First-principles data

Cd2Zn4S2TeSe3 (space group C2)
functional: optPBE-vdW
remark: doubtful: it includes the strain energy of another functional's geometry
energy of mixing from CdZn2STe2 and CdZn2SSe2 in the C222 structure: 7.867 meV/atom